First-principles data

| crystal | symmetry | system | method | remark | result | expt. |
|---|---|---|---|---|---|---|
| hexagonal AgBiO2 | P6_3/mmc | - | DFT-PBEsol | - | density 7.982 g/cm³; mean distance to the nearest neighbour 2.121 Å; lattice constant a 3.646 Å; lattice constant c 12.61 Å; mean distance from the Bi site to its 6 nearest neighbours 2.384 Å | - |
| orthorhombic CoRh3 | Cmmm | - | DFT-PBEsol | - | density 11.55 g/cm³; mean distance to the nearest neighbour 2.532 Å; lattice constant a 2.651 Å; lattice constant b 4.512 Å; lattice constant c 8.836 Å; mean distance from the Rh site to its 14 nearest neighbours 2.777 Å | - |
| orthorhombic Fe2CoNi | Pmm2 | - | DFT-PBEsol | - | density 8.716 g/cm³; mean distance to the nearest neighbour 2.418 Å; lattice constant a 2.600 Å; lattice constant b 4.048 Å; lattice constant c 4.152 Å; mean distance from the Co site to its 12 nearest neighbours 2.499 Å | - |
| orthorhombic LiInBr4 | Cmmm | - | PBE+D3(BJ) | - | density 4.452 g/cm³; mean distance to the nearest neighbour 2.665 Å; lattice constant a 8.661 Å; lattice constant b 9.470 Å; lattice constant c 4.015 Å; mean distance from the In site to its 6 nearest neighbours 2.711 Å | - |
| B2 CoTi | Pm-3m | - | DFT-PBE | - | density 6.654 g/cm³; mean distance to the nearest neighbour 2.587 Å; lattice constant a 2.987 Å; mean distance from the Ti site to its 8 nearest neighbours 2.587 Å | a = 2.99 Å (A2, probably ordered as B2 type) |
| rock-salt CoO | Fm-3m | - | DFT-PBE | not the ground state; doubtful | density 6.515 g/cm³ | density 6.44 g/cm³ (single crystal, 298 K) |
| cubic GeC7 | P-43m | +0.5% biaxial strain in the (001) plane | DFT-PBE | - | density 4.456 g/cm³; mean distance to the nearest neighbour 1.659 Å; shortest distance from Ge to its first shell of neighbours 1.829 Å; longest distance from Ge to its first shell of neighbours 1.829 Å; strain normal to the (001) plane -0.212 % | - |
| monoclinic TiSiO4 | P2_1/c | - | DFT-PBEsol | - | density 4.278 g/cm³; mean distance to the nearest neighbour 1.802 Å; lattice constant a 5.219 Å; lattice constant b 4.387 Å; lattice constant c 5.162 Å; β of the conventional cell 113.2 ° | - |
| tetragonal CdSnO2 | P4/nmm | - | r2SCAN+D3(BJ) | - | density 6.868 g/cm³; mean distance to the nearest neighbour 2.223 Å; lattice constant a 4.011 Å; lattice constant c 7.910 Å; mean distance from the Cd site to its 4 nearest neighbours 2.207 Å | - |
| orthorhombic SnGe2O6 | C222 | - | DFT-PBE | - | density 3.537 g/cm³; lattice constant a 5.532 Å; lattice constant b 9.891 Å; lattice constant c 6.178 Å | - |
| cubic SbBa3 | Fm-3m | - | DFT (r2SCAN) | - | density 5.410 g/cm³ | - |
| orthorhombic NbW | Cmmm | - | DFT-PBE | - | density 13.58 g/cm³; mean distance to the nearest neighbour 2.799 Å; lattice constant a 3.229 Å; lattice constant b 4.573 Å; lattice constant c 4.586 Å; mean distance from the Nb site to its 8 nearest neighbours 2.801 Å | - |
| trigonal TaSi2CGe2 | P3m1 | - | DFT-PBEsol | - | density 6.108 g/cm³; mean distance to the nearest neighbour 2.179 Å; lattice constant a 3.734 Å; lattice constant c 8.878 Å; mean distance from the Ta site to its 3 nearest neighbours 2.156 Å | - |
| tetragonal HfGeSi2O8 | I-4m2 | - | DFT-PBE | - | density 5.793 g/cm³; mean distance to the nearest neighbour 1.710 Å; lattice constant a 6.429 Å; lattice constant c 6.037 Å; mean distance from the Ge site to its 8 nearest neighbours 2.135 Å | - |
| tetragonal Sr2MoMnO6 | P4/mmm | - | DFT (LDA) | - | density 6.160 g/cm³; mean distance to the nearest neighbour 2.047 Å; lattice constant a 3.872 Å; lattice constant c 7.589 Å; mean distance from the Mn site to its 6 nearest neighbours 1.915 Å | Sr2MoMnO6 ((NH4)3FeF6 type, Fm-3m): density 5.516 g/cm³ (X-ray density) |
| trigonal CaSnPbCl6 | P312 | - | DFT-PBEsol | - | density 3.653 g/cm³; mean distance to the nearest neighbour 2.767 Å; lattice constant a 7.079 Å; lattice constant c 6.061 Å; mean distance from the Ca site to its 6 nearest neighbours 2.743 Å | - |
| RuCo | R-3m | - | DFT-PBEsol | not the ground state | density 11.16 g/cm³; mean distance to the nearest neighbour 2.545 Å; lattice constant a 2.581 Å; lattice constant c 12.38 Å; mean distance from the Co site to its 12 nearest neighbours 2.563 Å | - |
| rutile HfO2 | P42/mnm | - | DFT (r2SCAN) | - | density 9.273 g/cm³; mean distance to the nearest neighbour 2.087 Å; lattice constant a 4.838 Å; lattice constant c 3.220 Å; mean distance from the Hf site to its 6 nearest neighbours 2.090 Å | HfO2 (phase not stated): density 10.2 g/cm³ |
| hexagonal Co3Ir | P-6m2 | - | DFT-PBEsol | - | density 13.13 g/cm³; mean distance to the nearest neighbour 2.475 Å; lattice constant a 2.582 Å; lattice constant c 8.081 Å; mean distance from the Ir site to its 12 nearest neighbours 2.583 Å | - |
| cubic Cs2TlBiBr6 | Fm-3m | -0.8% biaxial strain in the (001) plane | DFT-PBE | - | density 4.409 g/cm³; mean distance to the nearest neighbour 3.171 Å; shortest distance from Br to its first shell of neighbours 2.866 Å; longest distance from Br to its first shell of neighbours 3.181 Å; strain normal to the (001) plane 0.229 % | - |
| TaHg3 | Pm-3m | - | DFT-PBE | - | density 15.96 g/cm³; mean distance to the nearest neighbour 3.065 Å; lattice constant a 4.335 Å; mean distance from the Hg site to its 12 nearest neighbours 3.065 Å | - |
| HgMnSe2 | R3m | - | DFT-PBE | - | density 6.114 g/cm³; mean distance to the nearest neighbour 2.584 Å; lattice constant a 4.317 Å; mean distance from the Hg site to its 4 nearest neighbours 2.698 Å | - |
| LiAgGa2 | Fm-3m | - | DFT-PBE | - | density 6.298 g/cm³; mean distance to the nearest neighbour 2.792 Å; lattice constant a 6.448 Å; mean distance from the Ag site to its 8 nearest neighbours 2.792 Å | - |
| hexagonal SnO2 | P6_222 | - | DFT-PBEsol | - | density 3.690 g/cm³; mean distance to the nearest neighbour 1.934 Å; lattice constant a 5.974 Å; lattice constant c 6.583 Å; mean distance from the Sn site to its 4 nearest neighbours 1.934 Å | SnO2 (P42/mnm): density 6.95 g/cm³ (298 K) |